Computed values

crystal  symmetry  functional  density [g/cm³]  energy above competing phases [meV/atom]  cohesive energy [eV/atom]  states at Fermi level [per eV per atom]
Nb6PtGe  Pm-3  r²SCAN  9.97  63  6.39  1.21